Computed values

Y3Pd2Ga4 (C2/m) was studied in r2SCAN, where its shear elastic modulus equals 49.0 GPa, its modulus of elasticity in tension equals 125 GPa, its Poisson ratio (ν) equals 0.27, its mass density equals 6.98 g cm⁻³, its bulk modulus equals 89.0 GPa and its AU equals 0.17.
Within r²SCAN+SOC, SrPo(BO3)2 (R-3) is found to have a spin-splitting energy ΔE (VB) of 0.00 meV, a VB spin-splitting coefficient α of 0.00 eV Å, a conduction-band spin splitting of 0.00 meV and a spin-splitting parameter α of the conduction band of 0.00 eV Å.
ScMgZr (P4/nmm) was studied in r2SCAN, where its ε2^inter(0.5 eV) equals 90, its ε2^inter(0.75 eV) equals 62, its ε2^inter(1 eV) equals 47, its ε2^inter(1.25 eV) equals 36, its ε2^inter(1.5 eV) equals 29 and its ε2^inter(2 eV) equals 18.
Within r²SCAN shifted to the HSE06 gap, Ba2AuScO4 (P4/mmm) is found to have a RI (long-wavelength limit) of 2.10, an ε_inf of 4.40, an index of refraction n for 589 nm light of 2.17, a long-wavelength birefringence of 0.096, a birefringence at 589 nm of 0.124 and an Abbe number Vd of 19.
ScFeP (P2_1/m) was studied in r2SCAN, where its formation energy equals -1.06 eV atom⁻¹.
Mg3(BO3)2 (Pnnm) was studied in r2SCAN, where its mean Bader effective charge QB of Mg equals 1.77 e, its mean Bader effective charge QB of B equals 2.41 e and its mean Bader effective charge QB of O equals -1.69 e.
CaNi4SbP2 (P4/mmm) was studied in r2SCAN, where its magnitude of the Ni quadrupole coupling constant equals 11.0 MHz, its highest NQR transition frequency for Ni equals 5.51 MHz, its electric field gradient (EFG) Vzz at antimony nuclei equals 3.17 ×10²¹ V/m², its EFG asymmetry parameter η at the Sb site equals 0.00, its magnitude of the Sb quadrupole coupling constant equals 41.6 MHz and its highest NQR transition frequency for Sb equals 12.5 MHz.
Nb2Pt9Al (P4/mmm) was studied in r2SCAN, where its atomic volume equals 15.4 Å³/atom.